Simulation summary

compound & space group & system & theory & remark & result & measured \\
\hline
W3TaMo2Al2 & Pmm2 & - & PET-OMAD-S (machine-learned potential) & - & shear modulus (Hill average) 120.2 GPa; Young's modulus (Hill average) 306.6 GPa; highest zone-centre vibration of the computed cell 349.4 cm⁻¹; energy of mixing from W3Mo3Al2 and W3Ta3Al2 in the Pmm2 structure -5.076 meV/atom; Poisson's ratio (Hill average) 0.275; longitudinal speed of sound in a polycrystal 5.415 km/s & - \\
(010) SrScCuTe₃ surface & P2₁/m, no. 11 & slab thickness = 6.3 Å & HSEsol & - & theoretical smallest direct gap 1.256 eV & - \\
(010) TiNi₅ surface & Cmmm, no. 65 & slab thickness = 21.1 Å & MS-PBEl & doubtful: it includes the strain energy of another functional's geometry & surface energy 2.29 J/m2 & - \\
Ca₄Pt₃Ag & R3̄m, no. 166 & - & GGA-PBEsol & - & density of states within about 0.4 eV of the Fermi level 0.323 states/eV per atom & - \\
Cs5HF4 & I4/m & (110) surface, 13.4 Å film & r2SCAN+D3(BJ)-ATM+SOC & doubtful: it includes the strain energy of another functional's geometry & surface energy 0.28 J/m2 & - \\
CaScTiPt2 & I-4m2 & - & r²SCAN & - & formation energy -0.97 eV/atom & - \\
Fe6Co & I4/mmm & (110) surface, 9.9 Å film & MACE-MPA-0 (machine-learned potential) & - & surface energy 2.42 J/m2 & - \\
(100) Ru₂Si surface & C2/m, no. 12 & slab thickness = 9.7 Å & HSE & - & density of states within about 0.2 eV of the Fermi level 0.541 states/eV per atom & - \\
InGa₂Sb₃ & C222₁, no. 20 & - & MACE-MPA-0 (machine-learned potential) & - & shear modulus (Hill average) 16.55 GPa; Young's modulus (Hill average) 44.31 GPa; Poisson's ratio (Hill average) 0.339; longitudinal speed of sound in a polycrystal 3.170 km/s; transverse speed of sound in a polycrystal 1.566 km/s; elastic Debye temperature 178.1 K & - \\
tetragonal silver indium sulfide & - & Lu-on-Ag substitution, dopant: Lu, 12.5% & HSE & - & theoretical widest gap near the Fermi level 1.218 eV; theoretical gap between filled and empty levels 0.000 eV & undoped AgInS2 (tetragonal chalcopyrite, I-42d): band gap 1.87 eV \\
(112̄0) Pb₃Sn₂STe₄ surface & R3m, no. 160 & slab thickness = 8.9 Å & PET-OMat-S (machine-learned potential) & - & surface energy 0.17 J/m2 & - \\
NbSe2 & P63/mmc & Bi substituting for Se (site 2 of 2), 1 in 32 & r2SCAN+D3(BJ) & doubtful: the cells may differ in a second way, such as a distortion that only some of them made, so their differences needn't come from the stated change & substitution energy 2.11 eV & - \\
Y₃ScO & R3̄m, no. 166 & Cl-on-O substitution, substituted fraction x = 1/7 & HSE & - & density of states within about 0.4 eV of the Fermi level 0.980 states/eV per atom & - \\
MgCd2Zn3O6 & Pm & - & HISS & - & theoretical widest gap near the Fermi level 2.640 eV; theoretical gap between filled and empty levels 2.640 eV & - \\
Sr₂TcO₄ & I4/mmm, no. 139 & - & GGA-PBEsol & - & volume 13.4 Å³/atom & - \\
(100) Cu₂InAlTe₄ surface & I4̄, no. 82 & slab thickness = 15.2 Å & HSE & - & electron affinity 3.47 eV & - \\
BaAu2Ga2 & P4/nmm & neutral Ga vacancy (5-fold site), 40-atom cell & r²SCAN & - & density of states within about 0.4 eV of the Fermi level 0.487 states/eV per atom & - \\
(001) scheelite-type europium(II) molybdate surface & - & slab thickness = 5.8 Å & PET-OMat-S (machine-learned potential) & - & surface energy 0.35 J/m2 & - \\
tetragonal Rb₂KInF₆ & - & - & PBE0 & - & theoretical widest gap near the Fermi level 8.333 eV; theoretical gap between filled and empty levels 8.333 eV & - \\
Y₂Pt₆Al & C2/m, no. 12 & - & r²SCAN & - & density of states within about 0.2 eV of the Fermi level 0.416 states/eV per atom & - \\
Sn₄S₆SeTe & P3m1, no. 156 & - & rVV10 & doubtful & density of states within about 0.4 eV of the Fermi level 0.204 states/eV per atom & - \\
PdZnF₆ & R3̄, no. 148 & Cd-on-Zn substitution, substituted fraction x = 1/4 & GGA-PBEsol & - & substitution energy 0.52 eV & - \\
(001) CsAlSe₂ surface & C2/c, no. 15 & slab thickness = 11.1 Å & MVS & - & ionization potential 5.55 eV & - \\
Mg2Cd2STe3 & Pm & Cl substituting for S, 1 in 4 & optB88-vdW & doubtful: it includes the strain energy of another functional's geometry & substitution energy 0.88 eV & - \\
B-type yttrium oxide & - & Se-on-O substitution (site 5 of 5), substituted fraction x = 1/18 & SevenNet-0+D3(BJ) (machine-learned potential) & - & substitution energy 4.05 eV & - \\
GeSiN₂O & Pmm2, no. 25 & neutral Si-on-Ge antisite, 40 atoms per supercell, pure elements as reference & DFT-LDA & doubtful: it includes the strain energy of another functional's geometry & formation energy -2.85 eV & - \\
BaSr2LaIn4 & I4/mmm & - & WC & doubtful: it includes the strain energy of another functional's geometry & energy of mixing from Sr3LaIn4 and Ba3LaIn4 in the P4/mmm structure 1.448 meV/atom & - \\
(100) GeSc₂Te₄ surface & I4̄m2, no. 119 & slab thickness = 8.8 Å & r²SCAN & - & electron affinity 4.13 eV & - \\
TaIrCu4 & F-43m & - & HSE & - & density of states within about 0.4 eV of the Fermi level 0.155 states/eV per atom & - \\
(001) Y₄Ge₂N surface & I4/mmm, no. 139 & slab thickness = 15.1 Å & TM & doubtful: it includes the strain energy of another functional's geometry & surface energy 0.96 J/m2 & - \\
(112̄0) SrHfB₂C₂ surface & P3̄m1, no. 164 & slab thickness = 7.4 Å & r²SCAN & - & density of states within about 0.2 eV of the Fermi level 0.366 states/eV per atom & - \\
LiC₂HO₂ & P1̄, no. 2 & - & HSE & - & theoretical widest gap near the Fermi level 4.592 eV; theoretical gap between filled and empty levels 4.592 eV & - \\